r2SCAN with HSE06 band edges run on BaCu2Se2 (Pnma), Ba_i defect (remark: further charges may be stable) finished: zero phonon line (hole capture at charge 0) = 1.39 eV, relaxation energy (hole capture at charge 0) = 0.35 eV, emission peak if radiative (hole capture at charge 0) = 1.04 eV, emission width at 300 K (hole capture at charge 0) = 0.32 eV